DFT results

formula & case & method & remark & mean net atomic charge (Bader) of added F with 2 Al neighbors [e] & average F–Al bond length of added F bonded to 2 Al [angstrom] \\
\hline
rearranged form of fluorinated α-Al2O3(1-102), with terminal F and bridging F, after replacing 4.9 O per nm² by 2 F each & 1.22 nm² cell & r2SCAN+rVV10 & a rebuilt layer, which a real surface needn't reach & -0.89 & 1.833 \\